First-principles data

When the removal of one surface atom as SiF4(g) on rearranged form of amorphous Si₃N₄ with F and NH, after adsorbing 6.9 HF per nm² (lateral cell area of 1.16 nm²) is calculated with rev-vdW-DF2//r2SCAN+rVV10 (remark: not checked against measurements; a rebuilt layer, which a real surface needn't reach; an upper bound; one patch of a glass that a learned potential made), the removal energy at the easiest site found, with any ligands taken from the surface is 3.34 eV.